TASK gives HoScS3 in R32, rhombohedral (remark: 4f levels left out) a TASK-calculated energy separation between the lowest direct gap and the fundamental gap of 0.16 eV.
TASK gives Rb2LiGaF6 in R-3m, rhombohedral a TASK-calculated energy separation between the lowest direct gap and the fundamental gap of 0.00 eV.
TASK gives barium aluminum borate difluoride in P-62c, hexagonal a TASK-calculated energy separation between the lowest direct gap and the fundamental gap of 0.17 eV.
TASK gives BeIn2S4 in I-4, tetragonal a TASK-calculated energy separation between the lowest direct gap and the fundamental gap of 0.00 eV.
TASK gives disilver oxalate in P2_1/c, monoclinic a TASK-calculated energy separation between the lowest direct gap and the fundamental gap of 0.06 eV.
TASK predicts that AgInSnS4 in I-4 has a TASK-calculated energy separation between the lowest direct gap and the fundamental gap of 0.00 eV.
TASK predicts that Sr2CmTaO6 in R3 has a TASK-calculated energy separation between the lowest direct gap and the fundamental gap of 0.00 eV.
TASK predicts that thenardite-type disilver sulfate has a TASK-calculated energy separation between the lowest direct gap and the fundamental gap of 0.25 eV.
TASK gives SnSe in P3m1 a TASK-calculated energy separation between the lowest direct gap and the fundamental gap of 1.17 eV.
TASK gives LiBF4 in Cc a TASK-calculated energy separation between the lowest direct gap and the fundamental gap of 0.01 eV.
TASK gives Cs2AuBi in Cmcm a TASK-calculated energy separation between the lowest direct gap and the fundamental gap of 0.12 eV.
TASK gives BaAl2O4 in P6322 a TASK-calculated energy separation between the lowest direct gap and the fundamental gap of 0.14 eV.